DFT results

DD-r2SCAN gives the C-Li pair (C_O–Li_i) in monoclinic hafnium oxide (ground-state structure at each charge state q) (remark: not checked against measurements) a minimum eigenvalue of the elastic dipole tensor P(q = -1), electron chemical potential at the VBM (positive for a defect that expands the host) of 6.5 eV, a middle eigenvalue of the elastic dipole tensor, charge state -1, EF at the valence band maximum (positive for lattice expansion) of 7.3 eV and a maximum principal elastic dipole, charge -1, EF − E_VBM = 0 (positive for expansion) of 20.9 eV.